Simulation summary

| compound | system | method | remark | result |
|---|---|---|---|---|
| hydrogen-passivated Ge(100)-2×1 surface with one hydrogen atom on each dimer atom | etch step (*Ge)2(*GeH)Ge• + FNO(g) → (*Ge)2(*GeH)GeF + NO(g) (the dangling bond taking F from FNO), computational cell spanning 1.28 nm² in the surface plane | RPBE//r2SCAN+rVV10 | not checked against measurements | energy of the separated products relative to the separated reactants -1.59 eV; energy of reaction from infinitely separated reactants to surface-bound products prior to desorption -1.46 eV; energy required to desorb the volatile reaction product -0.13 eV |
| dimer-reconstructed Si(100)-(2×1) surface with each dimer atom capped by one Cl | etch step (*Si)SiCl3 + *Si-Cl → *Si-*Si + SiCl4(g), where the two that stay were already bonded before the step (SiCl4 leaving, with a neighbour's Cl; once the site has reacted with 2 Cl2; Ge in place of one of the site's Si neighbours), simulation cell with a 1.18 nm² cross-section parallel to the surface | RPBE//r2SCAN+rVV10 | not checked against measurements; includes the strain of a crowded layer; the atom is taken from another neighbour than the equation's | ΔE$_r$ to the separated products at the best site found -3.79 eV |
| F-transfer step from adsorbed CF$_3$C(O)O to the Ir(100) surface, CF$_3$C(O)O* → CF$_2$C(O)O* + F* | - | r2SCAN+rVV10//rev-vdW-DF2 | not checked against measurements | ΔE$_r$ (each adsorbed species calculated separately) -0.25 eV |
| amorphous Si2N2O with 1.7 NH2, 3.4 OH and 3.4 NH per nm² | etch step (*N)(*O)2Si(NH2) + HF(g) + H2O(g) → (*N)(*O)SiF(NH2) + *OH + H2O(g) (HF breaking the Si-O back bond, with H2O as the proton's relay), at the Si that starts bonded to O at 1.63, O at 1.64, N at 1.71 and N at 1.72 Å, whose 1.63 Å bond breaks, 1.18 nm² cell | r2SCAN+rVV10 | not checked against measurements; its edge-sharing tetrahedra may be unusually reactive; one patch of a glass that a learned potential made; one site of one small amorphous model; the surface is metastable, as it has a lower form | energy of the separated products relative to the separated reactants -0.34 eV; energy of reaction from infinitely separated reactants to surface-bound products prior to desorption -1.30 eV |
| dmap elimination, SiI$_3$OCH(CH$_2$N(CH$_3$)$_2$)(CH$_3$)* → dmap* + SiI$_3$*, on Ni/Si-terminated NiSi(010) (b < a < c axis convention) | dmap: 1-dimethylamino-2-propoxide | rev-vdW-DF2 | not checked against measurements; the surface itself rearranges; an adsorbate has partly split | ΔE$_r$ (each adsorbed species calculated separately) -1.57 eV |
| MoSi$_2$(110) surface step CH$_2$C(a) → CHC(a) + H(a) (tetragonal phase, Mo/Si-terminated) | - | RPBE//rev-vdW-DF2 | not checked against measurements | ΔE$_r$ (each adsorbed species calculated separately) 1.03 eV |
| the reaction SiHF3* → SiHF2* + F* on Si/Ti-terminated Ti5Si3(0001) | - | rev-vdW-DF2 | not checked against measurements; the program warned about an electronic state | ΔE$_r$ (each adsorbed species calculated separately) -1.14 eV |
| 4H-SiC(000-1), with one H on each top C atom | etch step (*Si)3CH + NF2(g) → (*Si)3C• + NHF2(g) (NF2• taking H), 0.98 nm² cell | RPBE//r2SCAN+rVV10 | not checked against measurements; on the hexagonally stacked one of this polytype's two terraces; the product is barely a minimum | energy of reaction from infinitely separated reactants to surface-bound products prior to desorption 0.93 eV; energy required to desorb the volatile reaction product 0.13 eV |
| otherwise clean Ge(001)-2×1 having one P atom as dimer partner of the first atom | reaction Cl* + H* → HCl(g) (recombinative desorption) at neighbouring atoms of two dimers in one row (Ge-Cl and Ge-H), cell cross-section 2.56 nm² parallel to the surface | HSE06-D3(BJ)//r2SCAN+rVV10 | not checked against measurements | energy change of reaction up to the adsorbed products 1.82 eV |
| reaction Ru(acac)2(CO)2* + H* → Ru(acac)(CO)2* + Hacac* on Al/Ru-terminated RuAl(110) | Hacac: acetylacetone (enol), acac: acetylacetonate | r2SCAN+rVV10//rev-vdW-DF2 | this method puts whole depositions too far uphill; the slab's lower magnetic state isn't used | ΔE$_r$ (each adsorbed species calculated separately) -0.47 eV |
| the reaction SiHI2* → SiHI* + I* on Si/Ti-terminated C54-TiSi2(131) (axes a < b < c) | - | optB88-vdW//rev-vdW-DF2 | not checked against measurements | ΔE$_r$ (each adsorbed species calculated separately) -0.75 eV |
| AlN glass | reaction Al-N + CH3OH → Al-OCH3 + H-N of one molecule with one Al-N bond, at one 1.9 Å bond picked for a low transition state, with the attacked Al bonded to 4 N, and the leaving N to 5 Al at angles of 85°, 96°, 104° and 133° to the bond | rev-vdW-DF2 on r2SCAN+rVV10 geometries | the same calculation in r2SCAN+rVV10 missed its lab check on reaction energies; a learned potential made the glass; other bonds change too; the search is unsure in glasses with a metal; the attacked bond doesn't fully break | Δ$_r$E relative to the infinitely separated molecule and glass, negative if exoergic 2.68 eV |